[r2SCAN shifted to the HSE06 gap] K₂MgSiO₄ (space group Pca2₁, No. 29): threshold energy for direct absorption of 1 per micrometer = 6.90 eV, calculated onset energy in excess of the band gap E_g = 1.01 eV, threshold energy for direct absorption of 10 per micrometer = 7.41 eV, direct absorption coefficient at 589 nm = 0.00 per μm, η_max of an ideal 0.5 μm thick solar cell (direct transitions only) = 0.0 %
[r2SCAN+rVV10 shifted to the HSE06 gap] K₅NaBr₆ (space group C2/m, No. 12): threshold energy for direct absorption of 1 per micrometer = 5.60 eV, calculated onset energy in excess of the band gap E_g = 0.02 eV, threshold energy for direct absorption of 10 per micrometer = 6.34 eV, direct absorption coefficient at 589 nm = 0.00 per μm, η_max of an ideal 0.5 μm thick solar cell (direct transitions only) = 0.0 %
[r2SCAN shifted to the HSE06 gap] RbBiCr₂O₈ (space group Pnna, No. 52): threshold energy for direct absorption of 1 per micrometer = 3.39 eV, calculated onset energy in excess of the band gap E_g = 0.00 eV, threshold energy for direct absorption of 10 per micrometer = 3.57 eV, direct absorption coefficient at 589 nm = 0.00 per μm, η_max of an ideal 0.5 μm thick solar cell (direct transitions only) = 1.7 %
[r2SCAN shifted to the HSE06 gap] PbTc(PO₄)₂ (space group C2/m, No. 12): threshold energy for direct absorption of 1 per micrometer = 3.56 eV, calculated onset energy in excess of the band gap E_g = 0.28 eV, threshold energy for direct absorption of 10 per micrometer = 3.90 eV, direct absorption coefficient at 589 nm = 0.00 per μm, η_max of an ideal 0.5 μm thick solar cell (direct transitions only) = 1.1 %